Computed values

Task: estimate the DFT (r2SCAN) result for an N dangling bond (backed by two Si) near the interface of Si3N4 on GaN(1-100) (3.4 Å into the amorphous Si3N4 from interface 2, Fermi level at the VBM of GaN, against H2 molecules) (remark: one site in one model; not checked against measurements).
Answer: formation energy relative to the H-passivated site (q = +1) 0.82 eV, formation energy relative to the H-passivated site (q = 0) 2.09 eV and formation energy relative to the H-passivated site (q = -1) 3.84 eV

Q: What does DFT (r2SCAN) give for a Ge dangling bond back-bonded to three Ge atoms near the SiO2/Ge(001) interface (0.7 Å into the Ge from interface 1, Fermi level at the VBM of Ge, against H2 molecules) (remark: one site in one model; not checked against measurements)?
A: The formation energy relative to the H-passivated site (q = 0) is 0.79 eV and the formation energy relative to the H-passivated site (q = -1) is 0.54 eV.